Computed values

formula, symmetry, system, functional, result
Sn2Ge3C, "Imm2, no. 44", -, LDA, density of electronic states g(E) within roughly 0.2 eV on either side of the Fermi level 0.092 states/eV per atom
ZrNiAgAl, "P-3m1, no. 164", -, PBEsol, density of electronic states g(E) within roughly 0.2 eV on either side of the Fermi level 0.498 states/eV per atom; polycrystalline shear modulus in the Voigt-Reuss-Hill approximation 61.08 GPa; isotropic Young's modulus in the Voigt–Reuss–Hill (VRH) scheme 159.9 GPa; C11 236.5 GPa; C12 100.1 GPa; C13 88.00 GPa
MgRuCoSi, "F-43m, no. 216", -, LDA, density of electronic states g(E) within roughly 0.2 eV on either side of the Fermi level 0.590 states/eV per atom; mean magnitude of the group velocity on the Fermi surface 4.288 10⁵ m/s
NbZr3C2N2, "Cmmm, no. 65", -, optB88-vdW, density of electronic states g(E) within roughly 0.2 eV on either side of the Fermi level 0.328 states/eV per atom
TiCoAgCu, "P4mm, no. 99", at p = 6 GPa, r²SCAN+rVV10, density of electronic states g(E) within roughly 0.2 eV on either side of the Fermi level 0.857 states/eV per atom; mean magnitude of the group velocity on the Fermi surface 2.322 10⁵ m/s
TaAu5, "C2/m, no. 12", at p = 3 GPa, HISS+SOC, density of electronic states g(E) within roughly 0.2 eV on either side of the Fermi level 0.300 states/eV per atom
Pt3Al, "Fm-3m, no. 225", constrained to the Cu3Al lattice, AM05, density of electronic states g(E) within roughly 0.2 eV on either side of the Fermi level 0.484 states/eV per atom; mean magnitude of the group velocity on the Fermi surface 4.583 10⁵ m/s
HfTiGe4, "Amm2, no. 38", +2.4% (001) biaxial strain, HISS+SOC, density of electronic states g(E) within roughly 0.2 eV on either side of the Fermi level 0.222 states/eV per atom; E_strain 15.91 meV/atom; direction-averaged in-plane stress σip (positive for tension) 6.044 GPa